When nitrogen as an impurity at the asymmetrical 52.2° (3 -4 0)//(2 -11 10) boundary (Σ = 75) in b.c.c. molybdenum (lowest-energy configuration found, 2.69 solute atoms/nm²) is calculated with PBEsol (remark: not checked against measurements), the average segregation energy per solute atom (reference: most stable site in bulk Mo, negative if bound) is -2.04 eV.